Calculated properties

Compound  Case  Method  Remark  Result
a-InGaZnO (In:Ga:Zn = 5:1:6)  O atom (neighbours Zn at 1.91 Å (which has 3 O), Ga at 2.00 Å (5 O), In at 2.20 Å (7 O), In at 2.55 Å (5 O); 2.71 Å from the defect) at an O vacancy with one H 2.5 Å away (charge -1; as H on metal; the missing O was bonded to 3 In; the metals nearest to the vacant site are In at 1.9 Å, In at 2.2 Å, In at 2.4 Å, In at 2.5 Å and Ga at 3.6 Å)  r2SCAN  such values missed their lab check; a learned potential made the glass; it may ionize in a larger cell; metals trap two of the electrons, and in HSE06 such forms are almost never as stable as charge +1; includes a lasting rearrangement of the glass  ¹⁷O quadrupolar coupling constant C_Q -2.00 MHz; asymmetry parameter η of the electric field gradient tensor 0.45
a-InGaZnO (In:Ga:Zn = 1:2:1)  O atom (bonded to 1 In and 2 Ga; 2.54 Å from the defect) at interstitial H (charge -1; as H on metal; nearest metals Ga at 1.6 Å, Ga at 2.7 Å, Ga at 2.9 Å, Zn at 3.2 Å and Zn at 3.4 Å)  HSE06 on r2SCAN geometries  such values missed their lab check; a learned potential made the glass; usually not the lowest form at this charge  ¹⁷O quadrupolar coupling constant C_Q 5.43 MHz
a-Ga-Zn-O (cation ratio Ga:Zn = 2:1)  O atom (bonded to 2 Ga and 1 Zn; 2.65 Å from the defect) at an O vacancy holding one H (charge -1; as H on metal; the missing O was bonded to 3 Ga; nearest metals Ga at 1.5 Å, Ga at 1.7 Å, Ga at 2.1 Å, Zn at 3.6 Å and Ga at 3.6 Å)  HSE06 on r2SCAN geometries  such values missed their lab check; a learned potential made the glass; metals trap two of the electrons  ¹⁷O quadrupolar coupling constant C_Q 5.62 MHz
amorphous In-Ga-Zn oxide (In:Ga:Zn = 3:2:1)  O atom (bonded to 1 In, 1 Ga and 1 Zn; 3.43 Å from the defect) at an O vacancy (charge 0; the missing O was bonded to 1 In and 2 Ga; nearest metals Ga at 1.5 Å, Ga at 1.7 Å, In at 2.7 Å, Ga at 3.3 Å and Zn at 3.6 Å)  LAK on r2SCAN geometries  such values missed their lab check; a learned potential made the glass  ¹⁷O quadrupolar coupling constant C_Q 3.90 MHz